Task: estimate the r2SCAN result for a neutral V_Zn center (site 2 of 2) in ordered Mg0.4Zn0.6S in Imm2, orthorhombic (30-atom supercell, referenced to the pure elements).
Answer: defect formation energy 4.86 eV

Q: What does r2SCAN-L give for a neutral N_i center in Ag4Cu in C2/m, monoclinic (30-atom host supercell, Cu-rich regime) (remark: doubtful: it includes the strain energy of another functional's geometry)?
A: The defect formation energy is 2.25 eV.

Q: What does PBEsol give for a neutral V_Ga center (site 3 of 3) in Ir6CoGa5 in Immm, orthorhombic (24-atom supercell, referenced to the pure elements)?
A: The defect formation energy is 1.91 eV.

Task: estimate the PBEsol result for a neutral H_i center in Mn3Pt5 in P2/m, monoclinic (32-atom host supercell, Mn-rich regime).
Answer: defect formation energy 0.27 eV